{"formula": "amorphous In-Ga-Zn-O (In:Ga:Zn = 2:3:1)", "case": "O atom (neighbours Ga at 1.82 Å (which has 4 O), Ga at 1.88 Å (4 O), In at 2.23 Å (6 O); 1.76 Å from the defect) at an O vacancy (charge +2; the missing O was bonded to 1 In and 2 Ga; nearest metals Ga at 1.9 Å, Ga at 2.3 Å, In at 2.5 Å, In at 3.0 Å and Ga at 3.2 Å)", "xc": "r2SCAN", "remark": "not checked against measurements; a learned potential made the glass; without the cell's charged background, about 0.2 eV higher per unit of positive charge; with the core hole its sign may differ", "ΔEB(O 1s, initial state) with respect to the pristine-film O average [eV]": 0.82, "initial-state contribution to the O 1s binding energy shift, referenced to the same atom with no defect present [eV]": 0.96}
{"formula": "amorphous In-Zn-O with In:Zn = 5:1", "case": "O atom (bonded to 3 In and 1 Zn; 2.81 Å from the defect) (the lower in shift of 2 such) at an O vacancy with one H 4.1 Å away (charge +1; as H on metal; the missing O was bonded to 4 In; the metals nearest to the vacant site are In at 2.2 Å, In at 2.3 Å, In at 2.5 Å, In at 2.7 Å and Zn at 2.9 Å)", "xc": "r2SCAN", "remark": "not checked against measurements; a learned potential made the glass; without the cell's charged background, about 0.2 eV higher per unit of positive charge; with the core hole its sign may differ", "ΔEB(O 1s, initial state) with respect to the pristine-film O average [eV]": 0.13, "initial-state contribution to the O 1s binding energy shift, referenced to the same atom with no defect present [eV]": 0.16}
{"formula": "amorphous In-Ga-O with In:Ga = 2:1", "case": "O atom (bonded to 3 In and 1 Ga; 2.87 Å from the defect) at two interstitial H from a split H2 (charge 0; as one H on metal and a hydroxyl; the metals nearest to either H are In at 1.7 Å, Ga at 2.5 Å, In at 2.7 Å, In at 2.8 Å and In at 3.0 Å)", "xc": "r2SCAN", "remark": "not checked against measurements; a learned potential made the glass; with the core hole its sign may differ", "ΔEB(O 1s, initial state) with respect to the pristine-film O average [eV]": 0.30, "initial-state contribution to the O 1s binding energy shift, referenced to the same atom with no defect present [eV]": -0.02}
{"formula": "amorphous In-Ga-Zn-O (In:Ga:Zn = 3:2:1)", "case": "O atom (bonded to 3 In and 1 Ga; 2.79 Å from the defect) at an O vacancy holding one H (charge +1; as H on metal; the missing O was bonded to 2 In and 1 Ga; nearest metals In at 1.9 Å, In at 2.1 Å, Ga at 2.7 Å, Ga at 3.1 Å and Ga at 3.4 Å)", "xc": "r2SCAN", "remark": "not checked against measurements; a learned potential made the glass; without the cell's charged background, about 0.2 eV higher per unit of positive charge; with the core hole its sign may differ", "ΔEB(O 1s, initial state) with respect to the pristine-film O average [eV]": 0.26, "initial-state contribution to the O 1s binding energy shift, referenced to the same atom with no defect present [eV]": 0.13}